DFT results

Calculations on Ca on H on 2-plane ZnS on GaP(110) with PBEsol yield a base-10 logarithm of the density of mid-gap states of 12.66 per eV and cm², a separation work of 1.47 J/m^2 and a Fermi-level pinning factor S of 0.41. With PBEsol, we obtain for Ti on 2-plane BeTe on GaAs(110) a base-10 logarithm of the density of mid-gap states of 13.54 per eV and cm² and a separation work of 0.877 J/m^2. With PBEsol, we obtain for Pd on P on 3-plane Si on GaP(110) a base-10 logarithm of the density of mid-gap states of 13.51 per eV and cm². With PBEsol, we obtain for Au on H-terminated 1-atomic-layer Si on GaAs(110) a base-10 logarithm of the density of mid-gap states of 13.84 per eV and cm² and a separation work of 0.820 J/m^2.